Simulation summary

formula & space group & system & theory & result \\
\hline
MnTa2Se4 & C2/m & - & DFT (r2SCAN) & DOS within ~0.2 eV of E$_F$ 0.341 states/eV per atom; spin polarization near the Fermi level 4.09 %; largest on-site spin moment 4.199 μ_B \\
ReZrSe4 & Cmmm & - & DFT (PBEsol) & DOS within ~0.2 eV of E$_F$ 0.723 states/eV per atom; spin polarization near the Fermi level -4.15 %; largest on-site spin moment 0.709 μ_B \\
Pb$_2$CSn & #40 & (001)-plane biaxial strain: +0.5% & DFT (r2SCAN) & DOS within ~0.2 eV of E$_F$ 0.298 states/eV per atom; energy difference ΔE with respect to the unstrained lattice 0.303 meV atom⁻¹; average in-plane stress (σ$_{xx}$ + σ$_{yy}$)/2 (tensile > 0) 0.483 GPa \\
Cu$_3$Au$_2$Ca$_2$ & #12 & - & DFT (PBEsol) & DOS within ~0.2 eV of E$_F$ 0.311 states/eV per atom \\